CdGe5O6, sheet
functional: HSE06
calculated band gap: 2.08 eV

Ta3Ti5 in R32
functional: r2SCAN
calculated band gap: 0.00 eV

CrSi in P2<sub>1</sub>/c, under uniaxial strain of -3% in the [100] direction
functional: rSCAN
calculated band gap: 0.00 eV
expt.: unstrained CrSi (P213): band gap 0 eV (metallic, no gap)

AgSeO2F in P21/m
functional: PBEsol0
calculated band gap: 4.26 eV

MnCo4Ni in P2/m
functional: PBEsol+DMFT
calculated band gap: 0.00 eV

MnAuLi in I4mm, spin-parallel state
functional: N12
calculated band gap: 0.00 eV

B2 RuGa in Pm-3m, -0.75% biaxial strain in the (001) plane
functional: optB88-vdW
calculated band gap: 0.00 eV

C<sub>3</sub>H<sub>6</sub>N<sub>6</sub>O<sub>5</sub> in P2<sub>1</sub>/c
functional: HSE06+D3(BJ)
calculated band gap: 3.36 eV